compound  space group  system  theory  remark  average volume per atom [Å^3/atom]
Nb3VO8  Pmmm  -  PBEsol  doubtful  11.3
MnTcF6  Fm-3m  spins alternating (001) planes  r2SCAN  -  16.2
CoCu  P4/nmm  at 10 GPa  PBEsol  -  10.4
Al2TaNbO8 (aluminum tantalum niobium oxide)  Cm  (100) in-plane biaxial strain of -3%  PBEsol  -  11.4